DFT results

monoclinic Ca2Pd6Bi (C2/m) was studied in r2SCAN, where its formation energy from the elements equals -0.53 eV/atom.
monoclinic Sr2InIO6 (C2/m) was studied in r2SCAN, where its In NQCC (absolute value) equals 29.1 MHz, its highest-frequency In NQR line equals 4.86 MHz, its electric field gradient Vzz at I equals 2.06 ×10²¹ V/m², its iodine electric field gradient (EFG) asymmetry parameter equals 0.64, its I NQCC (absolute value) equals 34.3 MHz and its highest-frequency I NQR line equals 9.61 MHz.
Within r2SCAN+U, cubic CoSO4 (F-43m) is found to have a computed direct band gap of 3.72 eV.
triclinic Rh2Ga13 (P-1) was studied in r2SCAN, where its average Bader charge of Rh equals -0.91 e and its average Bader charge of Ga equals 0.14 e.